Computed values

We ran DFT (PBE) on Li2TaNbO6 [R3, No. 146] (remark: doubtful: it includes the strain energy of another functional's geometry) and found that its formation energy referenced to the R3c phases of LiNbO3 and LiTaO3 is 2.384 meV per atom.